* Ba2SnPbO6 (P4/mmm): MACE-MPA-0 (machine-learned potential) (remark: without LO-TO splitting) highest phonon wavenumber at q = 0 (without LO–TO splitting) 608 1/cm
* LiSbSe2 (R-3m): PBE+D3 (remark: without LO-TO splitting) highest phonon wavenumber at q = 0 (without LO–TO splitting) 247 1/cm
* LiIn2 (P-3m1): PET-OMAD-S (machine-learned potential) (remark: without LO-TO splitting) highest phonon wavenumber at q = 0 (without LO–TO splitting) 311 1/cm
* L12 PtNi3 (Pm-3m), using the PtCu3 cell parameters: CHGNet 0.3.0 (machine-learned potential) (remark: without LO-TO splitting) highest phonon wavenumber at q = 0 (without LO–TO splitting) 192 1/cm
* cotunnite-type barium hydride: PBEsol (remark: without LO-TO splitting) highest phonon wavenumber at q = 0 (without LO–TO splitting) 969 1/cm
* ordered W0.5Mo0.5Se2, two-dimensional structure, strained +4% along both in-plane axes: MACE-MPA-0 (machine-learned potential) (remark: without LO-TO splitting) highest phonon wavenumber at q = 0 (without LO–TO splitting) 302 1/cm
* Sb2Se2Te (R-3m): LDA (remark: without LO-TO splitting) highest phonon wavenumber at q = 0 (without LO–TO splitting) 196 1/cm
* 1T-Li2MnO2: rigid-ion Morse (force field) (remark: without LO-TO splitting) highest phonon wavenumber at q = 0 (without LO–TO splitting) 630 1/cm